crystal	space group	system	method	remark	full width at half maximum of the emission band at 300 K for electron capture at charge 0 [eV]
alpha-GeSe	Pnma	Ge antisite on the Se site (GeSe)	r²SCAN+rVV10 with HSE06 band edges	further charges may be stable	0.22